Computed values

With r2SCAN meta-GGA, we obtain for triclinic Mg<sub>4</sub>TiN<sub>4</sub> in P-1 a computed minimum direct band gap of 2.38 eV. With r2SCAN meta-GGA, we obtain for rhombohedral GdZnPO in R-3m a computed minimum direct band gap of 1.41 eV.